| compound | symmetry | case | method | result |
|---|---|---|---|---|
| Fe-Pt compound Fe$_7$Pt | Im$\bar{3}$m, no. 229 | - | PBEsol | electronic DOS in a window of about ±0.2 eV centered on the Fermi energy 0.660 states/eV per atom; spin polarization P close to the Fermi level -14.17 %; VRH shear modulus G 93.58 GPa; Hill Young's modulus E$_H$ 243.2 GPa; elastic tensor component C$_{11}$ 276.1 GPa; elastic tensor component C$_{12}$ 165.2 GPa |
| Ta-Cu compound TaCu$_3$ | P$\bar{6}$m2, no. 187 | - | PBEsol | electronic DOS in a window of about ±0.2 eV centered on the Fermi energy 0.509 states/eV per atom; average v$_F$ 5.518 10⁵ m/s; VRH shear modulus G 40.19 GPa; Hill Young's modulus E$_H$ 111.3 GPa; elastic tensor component C$_{11}$ 205.6 GPa; elastic tensor component C$_{12}$ 164.3 GPa |
| Ga3B2Bi5 | I-4m2 | - | r2SCAN+SOC | electronic DOS in a window of about ±0.2 eV centered on the Fermi energy 0.119 states/eV per atom |
| Ti-Ta-Sn compound Ti$_3$TaSn$_2$ | P$\bar{3}$m1, no. 164 | - | optPBE-vdW | electronic DOS in a window of about ±0.2 eV centered on the Fermi energy 0.796 states/eV per atom |
| Ca-Cu compound CaCu | Cmcm, no. 63 | on the lattice of CaAu | PBEsol | electronic DOS in a window of about ±0.2 eV centered on the Fermi energy 0.541 states/eV per atom; average v$_F$ 5.574 10⁵ m/s |
| LaAgSb2 | P4/nmm | - | r2SCAN+SOC | electronic DOS in a window of about ±0.2 eV centered on the Fermi energy 0.208 states/eV per atom |
| Ca-Rh-Ga compound CaRhGa$_3$ | I4mm, no. 107 | - | rSCAN | electronic DOS in a window of about ±0.2 eV centered on the Fermi energy 0.481 states/eV per atom |
| Y-Ag-Al compound Y$_3$Ag$_2$Al | P$\bar{3}$m1, no. 164 | - | LDA | electronic DOS in a window of about ±0.2 eV centered on the Fermi energy 0.744 states/eV per atom |
| Au-Pd compound AuPd | P$\bar{6}$m2, no. 187 | - | revTPSS | electronic DOS in a window of about ±0.2 eV centered on the Fermi energy 0.625 states/eV per atom; average v$_F$ 5.172 10⁵ m/s |
| MnSi4 | Im-3m | - | r²SCAN | electronic DOS in a window of about ±0.2 eV centered on the Fermi energy 0.425 states/eV per atom; spin polarization P close to the Fermi level -14.54 %; maximum site-projected spin moment 1.709 μ_B |
| L12 PdCu3 | Pm-3m | at 3 GPa | HSE06 | electronic DOS in a window of about ±0.2 eV centered on the Fermi energy 0.280 states/eV per atom; average v$_F$ 9.214 10⁵ m/s |
| Ta3WSi2 | Fmm2 | - | WC | electronic DOS in a window of about ±0.2 eV centered on the Fermi energy 0.734 states/eV per atom |